Crystal & Space group & Functional & C$_{abs}$/V of a small sphere in water (400–700 nm) [μm²/μm³] & C$_{abs}$/V of a small sphere in water (700–1350 nm) [μm²/μm³] \\
\hline
Ca$_{3}$IrZn$_{3}$ & C2/m & r2SCAN & 26 & 6.5 \\